crystal	space group	theory	450 nm reflectance [%]	550 nm reflectance [%]	633 nm reflectance [%]	650 nm reflectance [%]
Tl$_2$SnTe$_5$	I4/mcm	r2SCAN+rVV10	45	45	44	43